Cr2MgRaO8 [P-3m1] was studied in r2SCAN shifted to the HSE06 gap, where its n⊥c (λ = 589 nm) equals 2.03 and its c-axis refractive index at 589 nm equals 2.00.
Within r2SCAN+rVV10, Ca2TlCs3Br9 [P-3m1] is found to have a mh (∥ ab) of 3.7 mₑ and a hole effective mass along c of 46 mₑ.
CuAl2(P2O7)2 [P21/c] was studied in r2SCAN+U, where its net magnetic moment μ equals 0.0 μ_B/atom.
Ca3Ni8Cu [R-3m] was studied in r²SCAN, where its Ni 3d orbital occupancy per atom equals 8.9, its mean energy of the filled nickel 3d states measured from the Fermi level equals -1.81 eV, its Cu 3d orbital occupancy per atom equals 9.8 and its mean energy of the filled copper 3d states measured from the Fermi level equals -3.22 eV.
Sn2Al2Ca3 [Immm] was studied in r²SCAN, where its ΔHf equals -0.6 eV per atom.
CsTlFe2Cl8 [C2/m] was studied in r2SCAN+U+rVV10 shifted to the HSE06 gap, where its index of refraction at 589 nm along a principal axis tilted 23° from a equals 1.82, its refractive index along the b axis at 589 nm equals 1.85 and its n at 589 nm along the indicatrix axis 26° from the crystallographic c axis equals 1.88.
Ag3Mg2Sc [P4/mmm] was studied in r²SCAN, where its Sc 3d orbital occupancy per atom equals 1.9, its mean energy of the filled scandium 3d states measured from the Fermi level equals -1.76 eV, its Ag 4d orbital occupancy per atom equals 9.8 and its mean energy of the filled silver 4d states measured from the Fermi level equals -5.35 eV.
ZnPd2Ca3 [Pnma] was studied in r²SCAN, where its Fermi-level density of states equals 0.46 per eV per atom.
Within r2SCAN+U, CaTiW(PO4)3 [Cc] is found to have an E above hull of 14 meV/atom and a crystallographic density Dx of 3.85 g/cc.
Within r2SCAN+U, Mn4Be3Si3O12Te [P-43n] is found to have a Te 5s orbital occupancy per atom of 1.8, an occupied Te 5s band centre relative to the VBM of -9.69 eV, a Te 5p orbital occupancy per atom of 5.1 and an occupied Te 5p band centre relative to the VBM of -0.99 eV.
K2[B(OH)3](C2O4) [Pnma] was studied in r2SCAN+rVV10, where its ΔHf equals -1.7 eV per atom.
Sr2Ge2Se5 [P21/c] was studied in r2SCAN+rVV10, where its mh at 14° to [100] equals 0.76 mₑ, its hole effective mass mh* at 14° from the (001) normal equals 1.6 mₑ and its hole eff. mass (b direction) equals 4.2 mₑ.
Within r²SCAN, Sc3Zr [P-6m2] is found to have a lightness in the CIE L*a*b* color space of 80, a CIE a* of 1, a CIELAB b* of -2 and a colour coordinate C* (CIELAB) of 2.
Within r²SCAN, InB3O6 [Ibam] is found to have an In 5s orbital occupancy per atom of 0.6, an occupied In 5s band centre relative to the VBM of -5.81 eV, an In 5p orbital occupancy per atom of 0.7, an occupied In 5p band centre relative to the VBM of -4.23 eV, a B 2p orbital occupancy per atom of 1.1 and an occupied B 2p band centre relative to the VBM of -5.77 eV.
Within r²SCAN, GaNi2Tm6 [Immm] is found to have a Tm 5d orbital occupancy per atom of 2.1, a mean energy of the filled thulium 5d states measured from the Fermi level of -1.71 eV, a Ni 3d orbital occupancy per atom of 8.8, a mean energy of the filled nickel 3d states measured from the Fermi level of -2.21 eV, a Ga 4s orbital occupancy per atom of 1.2 and a mean energy of the filled gallium 4s states measured from the Fermi level of -6.38 eV.
lithium tartrate (C4H4Li2O6) [P2_1/c] was studied in r2SCAN+rVV10, where its H 1s orbital occupancy per atom equals 0.5, its occupied H 1s band centre relative to the VBM equals -5.85 eV, its C 2p orbital occupancy per atom equals 2.2, its occupied C 2p band centre relative to the VBM equals -5.81 eV, its O 2p orbital occupancy per atom equals 4.8 and its occupied O 2p band centre relative to the VBM equals -3.44 eV.
Within r²SCAN, Ag2SrSi2 [P4/nmm] is found to have a real part of the dielectric function at 633 nm of -8.7 and an ε″(633 nm) of 7.6.
Within r²SCAN, La3GaAl3 [C2/m] is found to have an ωp of 1.56 eV, a root-mean-square Fermi velocity of 2.24 ×10⁵ m/s, a figure of merit ρ0λ of 49.6 ×10⁻¹⁶ Ω m², a minimum plasma frequency of 1.41 eV, a maximum plasma frequency of 1.75 eV and a best-axis ρλ of 41.9 ×10⁻¹⁶ Ω m².
Within r²SCAN, Li3N2H3 [Pm] is found to have a non-SOC r2SCAN band gap of 2.42 eV.
Al2Ba2Si3 [C2/m] was studied in r²SCAN, where its shear modulus equals 29.0 GPa, its E equals 72.2 GPa, its Poisson's ratio equals 0.25, its crystallographic density Dx equals 3.63 g/cc, its K equals 47.3 GPa and its elastic anisotropy index Aᵁ equals 0.45.
CrAl7Bi4O18 [P2] was studied in r2SCAN+U shifted to the HSE06 gap, where its E_onset (direct absorption, α = 1/μm) equals 4.59 eV, its calculated excess of the optical onset over the energy gap equals 0.98 eV, its E_onset (direct absorption, α = 10/μm) equals 5.50 eV, its α at 589 nm (direct transitions only) equals 0.00 per μm and its theoretical maximum power conversion efficiency of a 0.5 μm thick solar cell from direct absorption equals 0.1 %.
BiLaBa2O6 [R-3] was studied in r²SCAN, where its crystallographic density Dx equals 7.00 g/cc.
Within r2SCAN+rVV10, C7H8Cl2O4 [C2] is found to have a hole eff. mass (b direction) of 8.2 mₑ and a hole effective mass at 2° from the normal to the bc plane of 20 mₑ.
C9H10Cl2N2 [P-1] was studied in r2SCAN+rVV10, where its electron DOS mass mde equals 12 mₑ, its effective density of states in the conduction band at 300 K equals 1e+21 cm⁻³, its spacing of the two lowest CBs equals 0.24 eV, its hole effective mass equals 2.5 mₑ, its m*_DOS,h equals 2.4 mₑ and its Nv at 300 K equals 9.5e+19 cm⁻³.